Computed values

formula  symmetry  case  theory  surface energy γ [J m-2]
LaScGe  I4/mmm  (001) surface, ending in La over Ge  r²SCAN  0.63